First-principles data

Compound	Symmetry	Theory	Mean distance from Ru to its 11 nearest neighbours [Å]
Ru₂PdNi₃GeSi₂	Amm2, orthorhombic	r2SCAN	2.676